ZrGaTl2 (I4/mmm) / DFT-PBEsol / DOS near EF (about ±0.2 eV) 0.339 states/eV per atom / Fermi velocity averaged over the Fermi surface 6.884 10⁵ m/s
monoclinic Ta6C5 (C2/m, monoclinic) / r2SCAN+SOC / formation energy per atom -0.8 eV/atom
monoclinic LaAlSeS (Pm, monoclinic), -0.8% biaxial strain parallel to (001) / DFT-PBEsol / strain energy Es 1.199 meV/atom / direction-averaged in-plane stress σip (positive for tension) -1.050 GPa
tetragonal Rb2Mg2AsSb (P4mm, tetragonal) / DD-r2SCANH / calculated Eg^dir 2.164 eV
tetragonal Lu2TaNbO8 (I-4, tetragonal) / MACE-MPA-0+D3(BJ) (machine-learned potential) / highest Γ-point phonon frequency of the simulation cell 784.8 cm⁻¹
tetragonal CaIr2SiP (I4mm, tetragonal) / PET-OMat-S (machine-learned potential) / mean atomic volume 16 Å³ per atom
NiAs-type PtSn, -0.8% biaxial strain parallel to (11-20) / WC / lowest Γ-point phonon frequency excluding acoustic modes (imaginary reported as negative) 76.87 cm⁻¹
GaB2N2P (I-4m2) / DFT-r2SCAN / C13 133.1 GPa / C33 427.6 GPa / C44 196.6 GPa / VRH Poisson's ratio 0.189 / Vickers hardness HV from an empirical formula 25.63 GPa / longitudinal sound velocity vl (polycrystalline) 10.13 km s⁻¹
MgTlF3 fluoroperovskite / DFT (LDA) / mean atomic volume 13 Å³ per atom
monoclinic TaSn3S5Te3 (Pm, monoclinic) / r2SCAN+rVV10 / DOS near EF (about ±0.4 eV) 0.223 states/eV per atom / highest Γ-point phonon frequency of the simulation cell 346.4 cm⁻¹
tetragonal MgAg2SiS4 (P-42m, tetragonal) / DFT (LDA) / mean atomic volume 20 Å³ per atom
rhombohedral CrCu3TeSe3 (R3m, rhombohedral) / DFT-HSE06 / mean atomic volume 24 Å³ per atom
orthorhombic Ga5N4P (Imm2, orthorhombic) / DFT-r2SCAN / lowest Γ-point phonon frequency excluding acoustic modes (imaginary reported as negative) 107.6 cm⁻¹
cubic ZrIr7 (Fm-3m, cubic) / r2SCAN+SOC / DOS near EF (about ±0.2 eV) 0.712 states/eV per atom
YFe2Zn (R3m) / vdW-DF2 / magnetic moment 0.6 Bohr magnetons per atom
CaLaMg4 (Immm) / DFT-r2SCAN / formation energy per atom 0.0 eV/atom
monoclinic ScNbSe4 (P2/c, monoclinic) / WC / DOS near EF (about ±0.4 eV) 0.347 states/eV per atom
orthorhombic In3BAs4 (Pmm2, orthorhombic) / GFN1-xTB (tight binding) (remark: without LO-TO splitting) / top zone-centre optical mode 630 cm⁻¹
trigonal ZnGeS2 (P3m1, trigonal) / rev-vdW-DF2 / mean atomic volume 21 Å³ per atom
trigonal ScAgTe2 (P-3m1, trigonal) / GW (G0W0@r2SCAN) / calculated E_gap 1.1 eV
orthorhombic RbNbS3 (Amm2, orthorhombic) / TM / mean atomic volume 24 Å³ per atom
hexagonal NaIrTe2 (P63/mmc, hexagonal) / DFT-HSE06 / calculated E_gap 1.1 eV
trigonal In2Ga2PAs3 (P3m1, trigonal) / DFT-PBEsol / formation energy per atom -0.2 eV/atom
monoclinic Cr2AlGaS6 (Cm, monoclinic) / PBEsol+SOC / magnetic moment 0.6 Bohr magnetons per atom
ZrTe (P4/nmm), +2.4% biaxial strain in the (001) plane / optB88-vdW / strain energy Es 17.12 meV/atom / direction-averaged in-plane stress σip (positive for tension) 4.195 GPa
In2GaAl2P5 (I-4m2) / DFT-r2SCAN (remark: doubtful) / CBM effective mass 0.33 m_e
W3MoS4Te4 (P3m1), -2% biaxial strain in the (0001) plane / rVV10 / lowest Γ-point phonon frequency excluding acoustic modes (imaginary reported as negative) 14.68 cm⁻¹
Mg2AgZn2Hg (C2/m), +2.25% biaxial strain in the (001) plane, other dimensions held / DFT-HSE06 / calculated E_gap 0.0 eV
trigonal ScGeIO6 (P312, trigonal) / DFT-PBEsol / CBM effective mass 0.72 m_e
CdHg4SeTe4 (R3m), +1.5% biaxial strain in the (11-20) plane / SevenNet-l3i5 (machine-learned potential) / mean atomic volume 36 Å³ per atom
trigonal SrMgAu2Si2 (P-3m1, trigonal) / DFT-PBEsol / DOS near EF (about ±0.2 eV) 0.357 states/eV per atom / Hill-averaged shear modulus GH 41.11 GPa / VRH Young's modulus 105.4 GPa / C11 179.4 GPa / C12 69.94 GPa / C13 48.55 GPa
tetragonal Co4Al3GaGe4 (I4mm, tetragonal) / PET-OMat-S (machine-learned potential) / lowest Γ-point phonon frequency excluding acoustic modes (imaginary reported as negative) 103.3 cm⁻¹